Compound & Symmetry & System & Theory & Remark & Result \\
\hline
cubic perovskite SrTaO3 & Pm-3m & - & DFT-LDA & - & electronic DOS in a window of about ±0.2 eV centered on the Fermi energy 0.228 states/eV per atom \\
RbSbV₂O₆ & I4̄2m & at p = 9 GPa & r²SCAN & - & electronic DOS in a window of about ±0.2 eV centered on the Fermi energy 0.323 states/eV per atom; spin polarization ratio near the Fermi energy 99.99 %; largest local magnetic moment (spin contribution) 1.076 μB \\
Ti₅Si & R32 & at p = 7.5 GPa & v2-sregTM & - & electronic DOS in a window of about ±0.2 eV centered on the Fermi energy 0.860 states/eV per atom \\
SmAuO₂ & R3̄m & - & GGA-PBEsol & - & electronic DOS in a window of about ±0.2 eV centered on the Fermi energy 1.288 states/eV per atom; ⟨vF⟩ 0.686 10⁵ m/s; spin polarization ratio near the Fermi energy 100 %; largest local magnetic moment (spin contribution) 5.044 μB \\
ZrAl3-type Pd₃In & - & +1% [001] uniaxial strain & WC & doubtful: the average over energy may be far from the value at the Fermi level itself, and can even change the other way & electronic DOS in a window of about ±0.2 eV centered on the Fermi energy 0.443 states/eV per atom \\
Ta₂PdSi₂ & P4/mbm & - & BEEF-vdW & - & electronic DOS in a window of about ±0.2 eV centered on the Fermi energy 0.527 states/eV per atom \\
PdCu₂Sn₄ & C2/m & - & r²SCAN+SOC & - & electronic DOS in a window of about ±0.2 eV centered on the Fermi energy 0.327 states/eV per atom \\
Zr₄VO₃N₂ & R3̄m & - & GGA-PBEsol & - & electronic DOS in a window of about ±0.2 eV centered on the Fermi energy 0.343 states/eV per atom \\
Sr₂VGeO₆ & Fm3̄m & +2.25% shear, axes [001] and [110] & GGA-PBEsol & - & electronic DOS in a window of about ±0.2 eV centered on the Fermi energy 0.424 states/eV per atom; spin polarization ratio near the Fermi energy 100 %; largest local magnetic moment (spin contribution) 0.966 μB; strain-induced change in total energy 2.228 meV per atom; shear stress τ 2.849 GPa \\
Hf₅TaAlC₃ & P3m1 & - & r²SCAN-L & - & electronic DOS in a window of about ±0.2 eV centered on the Fermi energy 0.537 states/eV per atom \\
ordered Sn₂BTe₀.₅Se₀.₅ & P6̄m2 & in the unit cell of Sn₄C₂TeSe & SCAN & - & electronic DOS in a window of about ±0.2 eV centered on the Fermi energy 0.328 states/eV per atom \\
Ti₃CrB₄ & R3̄m & - & vdW-DF3-opt2 & - & electronic DOS in a window of about ±0.2 eV centered on the Fermi energy 0.422 states/eV per atom \\